{"formula": "monoclinic Hf₂Si₂SO₇", "sg": "Cm", "xc": "LDA", "theoretical band-gap energy [eV]": 3.32}